Calculated properties

Task: estimate the PBEsol on r2SCAN+rVV10 geometries result for a substrate-free ZrO<sub>2</sub> film 6 cation layers thick, cut parallel to the (110) plane of the tetragonal P42/nmc crystal (indexed on a 3.6 × 3.6 × 5.2 Å cell, with 1 × (O replaced by 2 F) on each face per 26 Å² cell) (remark: not checked against measurements).
Answer: E<sub>rel</sub> of the parent crystal (reference: bulk monoclinic P21/c) 78.7 meV per cation

Q: What does LDA on r2SCAN+rVV10 geometries give for a self-supporting (101)-cut sheet of orthorhombic HfO<sub>2</sub> (polar space group Pmn2_1, No. 31) made up of 4 layers of cations (indexed on a 3.4 × 5.1 × 3.8 Å cell, bare, faces named by its polarization as cut) (remark: not checked against measurements)?
A: The E<sub>rel</sub> of the parent crystal (reference: bulk monoclinic P21/c) is 101.0 meV per cation.

Q: What does PBEsol on r2SCAN+rVV10 geometries give for a free-standing (001) film of 4 cation layers cut from polar orthorhombic (Pca21) Hf0.5Zr0.5O2 (polar axis c, Hf and Zr in alternate planes, with 2 H2O taken up on each face per 26 Å² cell, faces named by its polarization as cut) (remark: not checked against measurements)?
A: The E<sub>rel</sub> of the parent crystal (reference: bulk monoclinic P21/c) is 55.8 meV per cation.